Simulation summary

Q: What does HSE06 give for a sulfur–sulfur defect pair (SSi–SSi) in Si (net spin 1 μB at charge +1 and 0 μB at charge 0) (remark: depends on the cell's size; such values missed their lab check)?
A: The photoluminescence linewidth at 0 K for recombination of a conduction-band electron with the defect in charge state +1 is 0.04 eV and the luminescence band width at 0 K for capture of a hole by the defect with charge 0 is 0.04 eV.

Q: What does r2SCAN give for germanium interstitial migration in ZrSiO4 [I4_1/amd] (path: the lowest for long-range travel along one line, charge 0) (remark: a rival form or path lies close; not checked against measurements)?
A: The lowest eigenvalue of the saddle-point elastic dipole tensor relative to the orientation-averaged ground state (positive for lattice expansion) is -4.2 eV, the middle eigenvalue of ΔP = P_saddle − ⟨P_ground state⟩, with ⟨ ⟩ the average over orientations (positive for lattice expansion) is 1.5 eV and the maximum eigenvalue of the elastic dipole difference P_saddle − ⟨Pgs⟩, with ⟨ ⟩ the average over orientations (positive = expansive) is 4.2 eV.

Task: estimate the transition-state theory on r²SCAN+rVV10 result for a single Ag adatom on 4H-SiC(0001), with one H on each top Si atom (remark: this method missed its lab check on barriers; the search for paths was incomplete; only a scale, as the barrier is under 3 kT).
Answer: single-path hopping rate in the most favorable direction at 25 °C 2.2e+11 s⁻¹, single-path hopping rate in the most favorable direction at 100 °C 2.6e+11 s⁻¹, single-path hopping rate in the most favorable direction at 250 °C 3.1e+11 s⁻¹ and single-path hopping rate in the most favorable direction at 400 °C 3.4e+11 s⁻¹

Q: What does rev-vdW-DF2 give for the Au adatom defect in free-standing monolayer BiOCl (remark: depends on the cell's size; the same atoms are lower as another defect; not checked against measurements)?
A: The ΔHf(q = 0) vs fcc Au is 2.47 eV.

Q: What does harmonic transition-state theory on RPBE//rev-vdW-DF2 give for the reaction SiBrCl2* → SiCl2* + Br* on Si-terminated ZrSi2(021) (axes c < a < b)?
A: The log10(kf/s⁻¹) at 200 °C is 7.7, the log10(kf/s⁻¹) at 300 °C is 8.6, the log10(kf/s⁻¹) at 400 °C is 9.2 and the log10 of the reverse reaction rate per site in s⁻¹ at unit coverages and 300 °C is 2.0.

Q: What does HSE06-D3(BJ)//r²SCAN+rVV10 give for the etch step (*N)2(*NH)Ge(NH2) + HCl(g) → (*N)2(*NH)GeCl + NH3(g) (HCl replacing NH2; Ge in place of the reacting Si atom) on β-phase Si3N4 (0001) surface functionalized with NH2 at 6.0 groups/nm² and NH at 6.0 groups/nm² (1.50 nm² cell) (remark: r2SCAN+rVV10 missed its lab check on barriers; a higher saddle may lie on the way; the saddle covers only a later part of the step)?
A: The ΔE‡ measured from the separated reactants is 0.29 eV.

Task: estimate the HSE06 on r²SCAN geometries result for an O atom (bonded to 4 In; 3.13 Å from the defect) at an O vacancy holding one H (charge +1; as H on metal; the missing O was bonded to 3 In; nearest metals In at 1.7 Å, In at 2.0 Å, In at 3.3 Å, Zn at 3.5 Å and In at 3.6 Å) in a-In-Zn-O (cation ratio In:Zn = 2:1) (remark: such values missed their lab check; a learned potential made the glass; includes a lasting rearrangement of the glass).
Answer: C_Q (e²qQ/h) of ¹⁷O 2.46 MHz

Task: estimate the HSE06 result for an O vacancy holding one H (charge 0; as H on metal; the missing O was bonded to 2 In and 1 Zn; nearest metals In at 2.1 Å, Zn at 2.5 Å, In at 2.5 Å, Zn at 2.6 Å and Zn at 3.7 Å) in amorphous InGaZnO4 of low density (4.75 g/cm³) (remark: not checked against measurements; a learned potential made the glass).
Answer: energy above the average of the two neighbouring charge states (positive values indicate a form that is never stable) 0.31 eV

Q: What does r²SCAN on r²SCAN+rVV10 geometries give for a C atom (in C5H5; bonded to H and 2 C, and to Pt of the surface; one of 3 alike) of the adsorbed product of the step RuCp2 → Ru(C5H5)* + C5H5* on Pt(111) surface with a 1/4 ML (2×2) oxygen overlayer in fcc hollow sites (coverage 0.94 per nm²) (remark: the program warned about the relaxation's electronic state; the product may have lower forms)?
A: The atoms-in-molecules (AIM) charge on C in the ground state is -0.06 e, the final-state Bader charge of C, including the core-hole charge is -1.02 e, the extra electrons in the adsorbate's Bader volumes with the core hole relative to the ground state (overestimate of charge transfer) is 0.96 and the max–min spread in initial-state C 1s chemical shifts among like atoms is 0.17 eV.

Q: What does HSE06 on r²SCAN+rVV10 geometries give for the 180° polarization domain wall on the (110) plane of orthorhombic ZrO2 (space group No. 29, Pca2_1) (a twin that exchanges a and b, by the operation (b,a,-c)) (remark: not checked against measurements)?
A: The theoretical band gap (of a single domain, on the supercell's k-mesh) is 5.6 eV, the theoretical band gap (with the walls, on the supercell's k-mesh) is 5.4 eV, the E_VBM − E_VBM(single domain) is 0.13 eV and the conduction band minimum relative to that of a single domain is -0.04 eV.

Q: What does r2SCAN give for a nitrogen–niobium defect pair (N_i–Nb_Hf) in monoclinic HfO2 [P2_1/c] (in its lowest form at each charge) (remark: the pair may not be bound; the supercell may bias an open shell's anisotropy; not checked against measurements)?
A: The strain derivative of the defect formation energy, dE_f/dε, for biaxial tension in the (001) plane, q = +3, EF at the VBM is -31 meV/% and the formation energy change per unit tensile strain under [100] uniaxial stress, q = +3, EF at the valence band maximum is 69 meV/%.

Q: What does ωB97X-D3(BJ) give for the gas-phase oxidative addition RhH(CO)3 + GeH4 → RhH2(GeH3)(CO)3?
A: The Hirshfeld partial charge on Rh in the reaction product is 0.17 e.

Q: What does HSE06 give for a magnesium–chlorine defect pair (MgGa–ClO) in β-Ga2O3 (charge +1, spin 1/2, on the O site with 3 Ga at a mean 1.91 Å and the Ga site with 6 O at a mean 2.00 Å, about C1 symmetry, nucleus: O with 3 Ga at 1.84 to 1.95 Å, 3.08 Å from the atom with the most spin)?
A: The ¹⁷O A-tensor eigenvalue of smallest magnitude is 0.24 MHz, the ¹⁷O HFC principal value Aii (second largest in magnitude) is 0.34 MHz, the ¹⁷O A-tensor eigenvalue of largest magnitude is -10.4 MHz and the core-polarization contribution to the ¹⁷O isotropic hyperfine coupling constant is 2.77 MHz.

Q: What does PBEsol give for an ordered alloy with S substituting for 1 of 16 Mo atoms in Mo [Im-3m] (neutral Mo15S cell of symmetry P4mm)?
A: The lattice constant a_avg expressed for the parent unit cell is 3.122 Å.

Task: estimate the PBEsol on HSE06 geometries result for a sulfur–gallium defect pair (SAs–GaAs) in gallium arsenide GaAs (charge +1, spin 1, about Cs symmetry, nucleus: As with 4 Ga at 2.45 to 2.49 Å, 3.94 Å from the atom with the most spin, mean of 2 alike) (remark: the ground state is unsure).
Answer: CQ(⁷⁵As) -24.0 MHz and spin density integrated over the atom's Voronoi cell 0.065 electrons

Task: estimate the PBE0-D3(BJ)/SMD//B3LYP-D4 result for the aqueous cleavage of the Si-O bond of SiF-O at a bridgehead of the cage Si(OSiH2O)3SiH (a cluster model of SiO2) by HF (3 further explicit waters, etchant at 1 mol/L, associative path) (remark: this method missed its lab check).
Answer: G(reactant complex) − G(separated reactants) at 25 °C 36.1 kJ/mol, relative Gibbs energy of TS1 (Si-F bond forming and H transfer, 25 °C, separated reactants taken as zero) 60.4 kJ/mol, Gibbs free energy of the first intermediate (adduct) relative to the separated reactants at 25 °C 41.5 kJ/mol, relative Gibbs energy of the adduct INT2 (25 °C, separated reactants as zero) 43.4 kJ/mol, ΔG‡ for Si-O bond cleavage via TS3 measured from the separated reactants at 25 °C 45.9 kJ/mol and G(product complex) − G(separated reactants) at 25 °C 14.0 kJ/mol

Q: What does PBEsol on HSE06 geometries give for a vacancy–tin defect pair (VP–SnIn) in indium phosphide InP (charge +1, spin 1/2, about Cs symmetry, nucleus: In with 4 P at 2.55 to 2.57 Å, 7.27 Å from the atom with the most spin, mean of 2 alike) (remark: this charge is never the stable one)?
A: The spin density integrated over the atom's Voronoi cell is 0.012 electrons.

Task: estimate the ωB97X-D3(BJ) result for Al(C2H5)(OH)2 + H2O → Al(OH)3 + C2H6 (gas-phase protonolysis).
Answer: ΔS‡ (298 K, 1 bar, singlet path, vs. separated reactants) -147.9 J/(mol K) and zero-point energy correction to the activation enthalpy from separated reactants (singlet pathway) -0.7 kJ/mol

Q: What does LDA give for gadolinium-doped wurtzite GaN (33.3% of cation sites) ((0001) film at 0% biaxial strain, one quasi-random Ga32Gd16N48 cell, uniform polarization reversal through the layered hexagonal structure) (remark: not checked against measurements)?
A: The polarization switching barrier is 349.4 meV per formula unit and the energy offset of the reversed-polarization state from the starting state, without dopant migration is 0.8 meV per formula unit.

Task: estimate the r²SCAN+rVV10 result for the etch step (*Ge)GeF3 + HF(g) + HF(g) → *GeH + GeF4(g) + HF(g) (HF breaking the last Ge-Ge back bond, with a second HF as the proton's relay; once the site has reacted with 2 HF) on H-covered Ge(111) with one adatom bound to each topmost Ge (1.25 nm² cell) (remark: this method missed its lab check on barriers; a better way to the gas may need less; other bonds change too; the product probably lies well above its usual form).
Answer: overall barrier height (greatest energy of any state above any preceding one, desorption steps included) 2.29 eV

Q: What does r2SCAN give for α-Ga2O3 (R-3c) with F on 4.17% of the O sites (2.6×10²¹ cm⁻³) (periodic array of neutral dopants, at the undoped r2SCAN lattice, no spin-orbit coupling) (remark: the same calculation in HSE06 missed its lab check)?
A: The theoretical ΔEg (undoped host, same electron density, jellium background) is -0.038 eV, the optical effective mass for the same electron doping modelled by a uniform neutralising background instead of dopants is 0.536 m_e and the unscreened plasma energy ħω_p of the undoped host at the same electron density in jellium is 2.58 eV.

Task: estimate the DD-PBE0 on HSE06 geometries result for a vacancy–silicon defect pair (VN–SiAl) in aluminum nitride AlN (charge -3, spin 1/2, about Cs symmetry, nucleus: Si with 3 Al at 2.32 to 2.35 Å and 2 N at 2.65 to 2.66 Å, part of the defect and with the most spin) (remark: the isotropic part lacks core polarization).
Answer: isotropic part of the ²⁹Si hyperfine tensor -901 MHz and axial component b of the ²⁹Si hyperfine tensor (A∥ = a + 2b) -30.0 MHz

Task: estimate the HISS + one-dimensional multiphonon theory with HSE06 coupling result for a hydrogen–fluorine defect pair (H_i–F_i) in gallium nitride GaN (net spin 1 μB at charge +1 and 0 μB at charge 0, in a metastable form at charge 0) (remark: the same atoms are lower as another defect; the carrier changes its orbital on the way; from an extrapolated curve; such values missed their lab check badly, and real capture can be far faster).
Answer: direct nonradiative multiphonon hole capture cross section at room temperature, initial charge state 0 9e-21 cm²

Q: What does r2SCAN give for a Zn atom (bonded to 4 O; 2.49 Å from the defect) at an O vacancy holding two H (charge 0; as two H on metals; the missing O was bonded to 1 In, 1 Ga and 2 Zn; nearest metals In at 2.1 Å, Zn at 2.1 Å, Zn at 2.1 Å, Ga at 2.5 Å and Zn at 3.4 Å) in amorphous phase of In-Ga-Zn-O with 1:1:2 cation stoichiometry (remark: not checked against measurements; a learned potential made the glass; with the core hole its sign may differ)?
A: The initial-state Zn 1s core-level binding energy shift relative to the Zn average in the defect-free film is -0.11 eV and the initial-state contribution to the Zn 1s binding energy shift, referenced to the same atom with no defect present is 0.22 eV.

Q: What does LAK on r²SCAN geometries give for an O atom (bonded to 1 In and 2 Ga; 3.22 Å from the defect) at interstitial H (charge +1; as a hydroxyl; nearest metals Ga at 2.4 Å, Zn at 2.5 Å, In at 2.6 Å, In at 2.8 Å and Zn at 3.4 Å) in amorphous In-Ga-Zn oxide (In:Ga:Zn = 1:4:1) (remark: such values missed their lab check; a learned potential made the glass)?
A: The C_Q (e²qQ/h) of ¹⁷O is 6.10 MHz.

Q: What does collision theory for hard spheres 5 Å across give for the bimolecular gas-phase insertion step GeH2 + ScCl3 → Sc(GeH2Cl)Cl2 (remark: not checked against measurements; no saddle was found, and the real rate may be far lower; may be far slower at low pressure)?
A: The log10 k∞ at 100 °C (upper limit, k∞ in cm³ molecule⁻¹ s⁻¹) is -9.5, the log10 k∞ at 200 °C (upper limit, k∞ in cm³ molecule⁻¹ s⁻¹) is -9.5, the log10 k∞ at 300 °C (upper limit, k∞ in cm³ molecule⁻¹ s⁻¹) is -9.4 and the log10 k∞ at 400 °C (upper limit, k∞ in cm³ molecule⁻¹ s⁻¹) is -9.4.

Task: estimate the LAK on r²SCAN geometries result for AlSb (F-43m) with C on 1.56% of the Sb sites (2.7×10²⁰ cm⁻³) (periodic array of neutral dopants, at the undoped r2SCAN+rVV10 lattice, no spin-orbit coupling) (remark: not checked against measurements).
Answer: E_VBM − EF (pristine host, rigid bands, equal hole concentration) 0.115 eV and D(EF) for rigid bands of the pure host at matched hole density 3.6e+21 per eV per cm³

Task: estimate the PBEsol result for the Ti-doped Σ5 (210)[001] symmetric tilt grain boundary in bcc W (1.11 solute atoms per nm²) (remark: the same calculation in r2SCAN missed its lab check).
Answer: impurity segregation energy at its preferred segregation site, relative to its preferred site in bulk tungsten (negative if bound) 0.01 eV

Task: estimate the PBEsol ΔSCF on r²SCAN+rVV10 geometries result for an F atom (bonded to Ti, and to Ir of the surface; F-Ti 1.93 Å, F-surface Ir 2.14 Å) of intact adsorbed TiF4 on Ir(111) surface with a 1/4 ML (2×2) oxygen overlayer in fcc hollow sites (coverage 0.98 per nm²) (remark: not checked against measurements; partly dissociated, with a bond stretched by over 18%; a bond of the surface opens).
Answer: ΔBE(F 1s) vs. F bonded to Ti in TiF4(g) (adsorbate-free surface work function Φ added) -3.39 eV

Task: estimate the HISS result for a silicon vacancy (V_Si) in the vicinity of the Si(111)-SiO2 interface (3.8 Å into the Si from interface 2, at a site bonded to 4 Si) (remark: one site in one model; a nearby site is lower; a lower state of another sort isn't counted; includes a wider rearrangement of the stack; the defect moves or rebonds away from this site; the same calculation in HSE06 missed its lab check).
Answer: effective Hubbard correlation energy U of the defect at charge 0 1.69 eV and effective Hubbard correlation energy U of the defect at charge -1 0.15 eV

Q: What does PBE0-D3(BJ)//ωB97X-D3(BJ) give for the reactant complex of the gas-phase oxidative addition TaHCp2 + Cl2 → TaHCp2Cl2 (triplet) (remark: not checked against measurements; strong spin-orbit coupling is left out)?
A: The ΔH(298 K) relative to separated reactants is -8.8 kJ/mol.

Q: What does PBEsol on r²SCAN+rVV10 geometries give for a free-standing (110) film of 4 cation layers cut from non-polar orthorhombic (Pbcn) Hf0.5Zr0.5O2 (indexed on a 5.0 × 5.7 × 5.2 Å cell, Hf and Zr in alternate planes, with 2 H2O taken up on each face per 39 Å² cell) (remark: the same calculation in r2SCAN+rVV10 missed its lab check)?
A: The surface energy (mean of both faces, relative to the crystal and free H2O at 0 K) is -0.1 J m⁻² and the E_ads per H2O on the clean slab (negative if exothermic) is -1.795 eV.